Crystal & Symmetry & System & observed & Functional & Remark & Result \\
\hline
hcp copper & - & +0.8% isotropic strain within the (0001) plane & - & PBE & - & electronic density of states near the Fermi level (within about 0.2 eV) 0.336 states/eV per atom; average Fermi velocity 9.796 10⁵ m/s; strain-induced change in total energy 1.212 meV/atom; average in-plane stress (tensile positive) 2.121 GPa \\
WPtS4 & P-6m2 & +2% biaxial strain in the (0001) plane & - & LDA (VWN) & - & electronic density of states near the Fermi level (within about 0.2 eV) 0.493 states/eV per atom \\
LaMnAs & Amm2 & - & - & PBE & - & V/N 22.7 Å³/atom \\
ScCrO3 & P4mm & at 6 GPa & - & r2SCAN & - & calculated band gap E$_{g}$ 0.73 eV \\
PbFCl & P6$_{3}$/mmc & -1% [0001] uniaxial strain & - & PBE & - & average transverse strain 0.173 % \\
ordered PdTe$_{0.5}$Se$_{0.5}$S & P2$_{1}$ & - & - & LDA & doubtful: it includes the strain energy of another functional's geometry & formation energy -0.28 eV per atom \\
Cs$_{2}$NaCl$_{3}$ & P$\bar{3}$m1 & - & - & PBEsol & - & a-axis lattice constant 4.513 Å; unit-cell parameter c 11.51 Å; crystallographic density D$_{x}$ 3.231 g cm⁻³; average nearest-neighbor distance 3.179 Å \\
ordered PtGe$_{0.5}$Si$_{0.5}$ & Pmc2$_{1}$ & - & - & r2SCAN & doubtful: it includes the strain energy of another functional's geometry & formation energy -0.57 eV per atom \\
ordered Ta$_{0.5}$Nb$_{0.5}$C & P$\bar{6}$ & - & - & SevenNet-0 (machine-learned potential) & - & shear modulus (VRH average) 80.50 GPa; Hill-averaged Young's modulus 221.5 GPa; elastic stiffness constant C$_{11}$ 375.1 GPa; elastic stiffness constant C$_{12}$ 261.1 GPa; elastic stiffness constant C$_{13}$ 230.1 GPa; elastic stiffness constant C$_{33}$ 486.6 GPa \\
Ba$_{2}$TiSnO$_{6}$ & P4/mmm & +2.4% isotropic strain within the (001) plane & - & rigid-ion Morse (force field) & - & V/N 13.8 Å³/atom \\
In4GaSb2As3 & R3m & - & - & rSCAN & doubtful: it includes the strain energy of another functional's geometry & formation energy -0.31 eV per atom \\
rock-salt NaF & Fm-3m & - & Poisson's ratio = 0.24 (cubic, polycrystal, 293 K), longitudinal speed of sound = 5.66 km/s (rock salt, polycrystal), transverse speed of sound = 3.323 km/s (NaCl structure, polycrystal, derived from elastic constants and density, VRH average), Debye temperature = 492 K (cubic, single crystal) & LDA & - & Poisson's ratio (Voigt–Reuss–Hill average) 0.252; longitudinal sound velocity v$_{l}$ (polycrystalline) 6.062 km s⁻¹; transverse elastic wave velocity in the polycrystal 3.492 km s⁻¹; Debye temperature from elastic constants 511.4 K \\
ZnCo2S4 & Fd-3m & +2.4% biaxial strain in the (110) plane & - & PET-OMAD-S (machine-learned potential) & - & V/N 15.6 Å³/atom \\
HfMo$_{2}$CN$_{2}$ & P3m1 & - & - & PW91 & - & calculated band gap E$_{g}$ 0.00 eV \\
TiPt$_{2}$S$_{2}$Se$_{4}$ & - & two-dimensional structure, uniaxial Δa/a$_{0}$ = -1%, with a the shortest lattice vector & - & GFN1-xTB (tight binding) & - & directionally averaged hole effective mass (harmonic mean) 0.720 m₀; strain-induced change in total energy 0.490 meV/atom; uniaxial membrane stress (negative in compression) -0.415 N/m \\
W$_{2}$MoO$_{9}$ & P$\bar{3}$m1 & - & - & HSE06@PBE & - & calculated minimum direct band gap 2.161 eV \\